Relaxed structures from a DFT study of Al(N(CH3)3) adsorbed on Rh(111) precovered with 9.9 AlCl per nm²

They can include metastable forms and reference structures, such as a clean host or a free molecule. Learned potentials proposed many of the starting structures, and made any amorphous part.

A slab (Al11C3Cl10H9NRh64), relaxed in rev-vdW-DF2 with the first 32 atoms held:
98
Lattice="10.7803 0 0 -5.3901 9.336 0 0 0 27.5" pbc="T T F"
Rh 0 1.556 6
Rh 2.695 1.556 6
Rh 5.39 1.556 6
Rh 8.085 1.556 6
Rh -1.347 3.89 6
Rh 1.347 3.89 6
Rh 4.043 3.89 6
Rh 6.738 3.89 6
Rh -2.695 6.224 6
Rh 0 6.224 6
Rh 2.695 6.224 6
Rh 5.39 6.224 6
Rh -4.043 8.558 6
Rh -1.348 8.558 6
Rh 1.348 8.558 6
Rh 4.043 8.558 6
Rh 1.347 0.778 8.2
Rh 4.043 0.778 8.2
Rh 6.738 0.778 8.2
Rh 9.433 0.778 8.2
Rh 0 3.112 8.2
Rh 2.695 3.112 8.2
Rh 5.39 3.112 8.2
Rh 8.085 3.112 8.2
Rh -1.347 5.446 8.2
Rh 1.347 5.446 8.2
Rh 4.043 5.446 8.2
Rh 6.738 5.446 8.2
Rh -2.695 7.78 8.2
Rh 0 7.78 8.2
Rh 2.695 7.78 8.2
Rh 5.39 7.78 8.2
Rh -0.029 4.653 10.336
Rh 2.699 4.676 10.343
Rh 2.701 0.012 10.394
Rh 5.375 0.002 10.391
Rh 1.356 2.327 10.382
Rh 4.026 2.323 10.413
Rh 6.713 2.335 10.402
Rh 9.416 2.335 10.375
Rh 5.386 4.672 10.388
Rh 8.066 4.663 10.414
Rh -1.347 6.992 10.353
Rh 1.377 7.014 10.363
Rh 4.045 7.022 10.393
Rh 6.737 7.001 10.361
Rh -5.369 9.334 10.389
Rh 2.699 9.333 10.402
Rh -0.002 1.61 12.546
Rh 1.305 3.957 12.481
Rh 0.041 6.208 12.475
Rh 8.044 1.589 12.579
Rh 4.001 3.924 12.553
Rh -2.702 6.231 12.618
Rh 5.397 6.258 12.58
Rh -1.314 8.496 12.619
Rh 1.325 8.54 12.582
Rh -3.969 8.566 12.559
Rh 5.338 1.488 12.69
Rh -1.363 3.899 12.712
Rh 2.683 6.247 12.666
Rh 6.633 3.876 12.816
Rh 4.107 8.645 12.816
Rh 2.4 2.058 14.138
Al -1.136 6.767 14.437
Al 7.861 0.077 14.525
Al 0.576 0.28 14.506
Al 0.149 3.149 14.482
Al 2.555 4.574 14.509
Al 4.912 2.946 14.562
Al 8.053 3.109 14.599
Al 6.763 5.669 14.555
Al 4.033 7.02 14.57
Al 3.953 0.347 14.651
Cl 2.641 7.875 16.232
Cl 8.045 1.55 16.267
Cl 8.016 4.737 16.28
Cl 5.454 6.416 16.269
Cl -0.284 6.639 16.388
Al 2.114 1.925 16.577
Cl 5.327 3.064 16.677
Cl -0.06 3.227 16.704
Cl 2.624 4.786 16.732
Cl 0.502 0.104 16.785
Cl 3.865 0.116 16.933
N 2.212 2.119 18.808
H 3.802 3.53 18.843
H 4.32 1.822 18.902
H 1.402 4.09 18.925
H 2.578 0.03 19.09
H 0.225 2.773 19.216
H 0.875 0.534 19.3
C 3.573 2.541 19.252
C 1.254 3.107 19.385
C 1.918 0.815 19.475
H 3.587 2.581 20.354
H 1.436 3.176 20.47
H 2.083 0.93 20.559

A slab (Al10Cl10Rh64), relaxed in rev-vdW-DF2 with the first 32 atoms held:
84
Lattice="10.7803 0 0 -5.3901 9.336 0 0 0 27.5" pbc="T T F"
Rh 0 1.556 6
Rh 2.695 1.556 6
Rh 5.39 1.556 6
Rh 8.085 1.556 6
Rh -1.347 3.89 6
Rh 1.347 3.89 6
Rh 4.043 3.89 6
Rh 6.738 3.89 6
Rh -2.695 6.224 6
Rh 0 6.224 6
Rh 2.695 6.224 6
Rh 5.39 6.224 6
Rh -4.043 8.558 6
Rh -1.348 8.558 6
Rh 1.348 8.558 6
Rh 4.043 8.558 6
Rh 1.347 0.778 8.2
Rh 4.043 0.778 8.2
Rh 6.738 0.778 8.2
Rh 9.433 0.778 8.2
Rh 0 3.112 8.2
Rh 2.695 3.112 8.2
Rh 5.39 3.112 8.2
Rh 8.085 3.112 8.2
Rh -1.347 5.446 8.2
Rh 1.347 5.446 8.2
Rh 4.043 5.446 8.2
Rh 6.738 5.446 8.2
Rh -2.695 7.78 8.2
Rh 0 7.78 8.2
Rh 2.695 7.78 8.2
Rh 5.39 7.78 8.2
Rh 2.692 0.013 10.39
Rh 5.393 -0.001 10.357
Rh 8.093 0 10.396
Rh 1.346 2.324 10.377
Rh 4.031 2.327 10.41
Rh 6.725 2.336 10.403
Rh 9.422 2.33 10.381
Rh -0.013 4.653 10.358
Rh 2.699 4.677 10.354
Rh 5.386 4.675 10.395
Rh 8.066 4.66 10.414
Rh -1.342 6.99 10.36
Rh 1.373 7.006 10.36
Rh 4.05 7.02 10.384
Rh 6.733 6.998 10.368
Rh -5.383 9.328 10.388
Rh 0.038 6.211 12.491
Rh 5.371 1.51 12.621
Rh -0.007 1.599 12.593
Rh 8.059 1.589 12.588
Rh 1.325 3.907 12.55
Rh 4.005 3.919 12.581
Rh -2.686 6.229 12.621
Rh 2.687 6.264 12.627
Rh 5.39 6.255 12.583
Rh -3.994 8.537 12.57
Rh -1.312 8.539 12.579
Rh 1.318 8.551 12.574
Rh -1.361 3.893 12.674
Rh 2.663 1.565 12.751
Rh 6.68 3.896 12.844
Rh 4.058 8.614 12.794
Al 7.819 0.092 14.543
Al 0.361 0.184 14.486
Al 5.058 3.01 14.491
Al 0.147 3.171 14.506
Al 2.52 4.663 14.471
Al -1.274 6.955 14.479
Al 3.728 0.464 14.597
Al 8.131 3.158 14.634
Al 6.772 5.7 14.57
Al 4.009 7.02 14.596
Cl 0.256 6.073 15.725
Cl 7.815 1.627 16.276
Cl 4.597 1.793 16.34
Cl -2.737 4.786 16.312
Cl 5.427 6.31 16.262
Cl 2.67 7.918 16.266
Cl -2.038 8.23 16.255
Cl 0.396 0.048 16.604
Cl -0.012 3.078 16.626
Cl 2.922 4.471 16.569
